Computed values

Compound; Space group; System; Method; Relative mass taken up as O₂ in the first step [%]
HfNF; P2₁/m; species: O2, start: crystal; DFT (r2SCAN); 1.5